With r2SCAN+D3(BJ)-ATM, we obtain for a neutral La vacancy defect in La<sub>2</sub>SeF<sub>2</sub>Cl<sub>2</sub> in R-3m (pure-element reservoirs, 28-atom supercell) (remark: doubtful: the cell, or its vacuum, may be too small for this result) an E<sub>f</sub> of 10.50 eV.

Calculations on a neutral Sc antisite on the Zr site in Sc<sub>3</sub>Zr<sub>3</sub>FeBi<sub>2</sub> in P-62m (pure-element reservoirs, 27-atom supercell) with r2SCAN+SOC (remark: doubtful: it includes the strain energy of another functional's geometry) yield an E<sub>f</sub> of -0.50 eV.

Calculations on a neutral Mg antisite on the Cu site in MgCu<sub>2</sub>In in P6<sub>3</sub>/mmc (pure-element reservoirs, 32-atom supercell) with OFR2 (remark: doubtful: it includes the strain energy of another functional's geometry) yield an E<sub>f</sub> of 0.36 eV.

Calculations on a neutral Ag vacancy defect in Rb<sub>2</sub>ThAg<sub>2</sub>Se<sub>4</sub> in C2/m (pure-element reservoirs, 27-atom supercell) with PET-OMat-S+D3(BJ) (machine-learned potential) yield an E<sub>f</sub> of 0.82 eV.

Calculations on a neutral native Sr interstitial in SrAg<sub>3</sub>Se<sub>3</sub> in R-3 (pure-element reservoirs, 28-atom supercell) with r2SCAN+SOC (remark: doubtful: it includes the strain energy of another functional's geometry) yield an E<sub>f</sub> of -5.73 eV.

Calculations on a neutral Mg vacancy (site 1 of 2) in Mg2Y3 in P4/mmm (40-atom cell, Y-rich) with DFT-r2SCAN yield an E<sub>f</sub> of 1.50 eV.

With PBEsol+D3(BJ), we obtain for a neutral Sb antisite on the Br site (site 2 of 3) in Sr<sub>4</sub>SbBr<sub>5</sub> in C2/m (pure-element reservoirs, 30-atom supercell) (remark: doubtful: it includes the strain energy of another functional's geometry) an E<sub>f</sub> of 4.49 eV.

Calculations on the neutral H interstitial in ZrSi<sub>2</sub>C<sub>3</sub> in Pmm2 (pure-element reservoirs, 24-atom supercell) with OFR2 (remark: doubtful: it includes the strain energy of another functional's geometry) yield an E<sub>f</sub> of 0.60 eV.

With BLYP, we obtain for a neutral O vacancy defect in TlSbO<sub>3</sub> in R-3 (pure-element reservoirs, 30-atom supercell) (remark: doubtful: it includes the strain energy of another functional's geometry) an E<sub>f</sub> of 2.54 eV.

With DFT-PBEsol, we obtain for a neutral Ga vacancy defect in Ta<sub>2</sub>IrGa<sub>3</sub> in P6<sub>3</sub>/mmc (pure-element reservoirs, 36-atom supercell) an E<sub>f</sub> of 1.47 eV.

Calculations on the neutral C interstitial in γ′-trinickel aluminide (Ni-rich limit, 32-atom supercell) with DFT-r2SCAN yield an E<sub>f</sub> of 0.06 eV.

Calculations on a neutral Ni-on-Co antisite in Rb2Co2NiS4 in Fmmm (36-atom cell, from the pure elements) with r2SCAN+rVV10 yield an E<sub>f</sub> of -0.20 eV.

Calculations on a neutral Ga vacancy in InGaAlSb3 in Cm (36-atom cell, from the pure elements) with PET-OMAD-S (machine-learned potential) yield an E<sub>f</sub> of 2.10 eV.

With DFT (LDA), we obtain for a neutral Sn interstitial in Zr6FeSn2 in P-62m (27-atom cell, from the pure elements) (remark: doubtful: it includes the strain energy of another functional's geometry) an E<sub>f</sub> of 0.86 eV.

With r2SCAN+D3(BJ), we obtain for a neutral H vacancy defect in NaCaIrH<sub>6</sub> in F-43m (pure-element reservoirs, 72-atom supercell) (remark: doubtful: it includes the strain energy of another functional's geometry) an E<sub>f</sub> of 1.73 eV.

With DFT-r2SCAN, we obtain for the neutral O interstitial in Hf<sub>6</sub>NbC<sub>7</sub> in R-3m (pure-element reservoirs, 42-atom supercell) (remark: doubtful) an E<sub>f</sub> of 1.01 eV.

Calculations on a neutral Ag vacancy defect (next to 2 Ag, 6 Ca and 1 Sr) in ordered Sr<sub>0.5</sub>Ca<sub>0.5</sub>Ag in Pmma (pure-element reservoirs, 32-atom supercell) with BEEF-vdW (remark: doubtful: it includes the strain energy of another functional's geometry) yield an E<sub>f</sub> of 0.81 eV.

Calculations on a neutral Au vacancy defect (next to 12 Au) in VAu<sub>4</sub> in Fmmm (V-rich limit, 30-atom supercell) with MACE-MPA-0 (machine-learned potential) yield an E<sub>f</sub> of 0.45 eV.

With DFT-r2SCAN, we obtain for a neutral Al vacancy defect (next to 4 Sb) in ordered AlP<sub>0.2</sub>As<sub>0.2</sub>Sb<sub>0.6</sub> in R3m (pure-element reservoirs, 40-atom supercell) (remark: doubtful) an E<sub>f</sub> of 2.60 eV.

With mBEEF, we obtain for a neutral Mn interstitial in Mn4FeGe3 in P-31m (32-atom cell, from the pure elements) (remark: doubtful: it includes the strain energy of another functional's geometry) an E<sub>f</sub> of 2.10 eV.

Calculations on a neutral Ga vacancy defect in Zr<sub>4</sub>GaC<sub>2</sub> in Cmcm (pure-element reservoirs, 42-atom supercell) with PET-OMat-S (machine-learned potential) yield an E<sub>f</sub> of 2.22 eV.

Calculations on a neutral Y antisite on the Mn site in YMn2B2 in I4/mmm (25-site supercell, all Δμ = 0 relative to the elemental phases) with DFT-PBEsol yield an E<sub>f</sub> of 3.30 eV.

With vdW-DF2, we obtain for a neutral B interstitial in Ni6InSn in P-6m2 (24-atom cell, from the pure elements) (remark: doubtful: it includes the strain energy of another functional's geometry) an E<sub>f</sub> of 0.62 eV.

Calculations on the neutral H interstitial in ScNiNO in Pmmm (pure-element reservoirs, 32-atom supercell) with DFT (LDA) (remark: doubtful: it includes the strain energy of another functional's geometry) yield an E<sub>f</sub> of 0.21 eV.